Simulation summary

Formula	Space group	System	Functional	Remark	⁶⁷Zn Fermi contact parameter a [MHz]	⁶⁷Zn anisotropic hyperfine constant b (A∥ = a + 2b) [MHz]
zinc oxide (ZnO)	-	substitutional iron impurity at the zinc site (Fe$_\text{Zn}$), charge +1, spin 5/2, about C3v symmetry, nucleus: Zn with 4 O at 1.95 to 2.04 Å, 3.24 Å from the atom with the most spin, mean of 3 alike	HSE06	the isotropic part lacks core polarization	0.30	0.19
InGaZnO4	P2/m	Si on Ga's site next to Zn on Ga's site, Ga and Zn ordered in rows, charge +1, spin 1/2, about C1 symmetry, nucleus: Zn with 5 O at 1.95 to 2.17 Å, part of the defect, 2.15 Å from the atom with the most spin	r2SCAN on HSE06 geometries	the isotropic part lacks core polarization	-11.0	0.96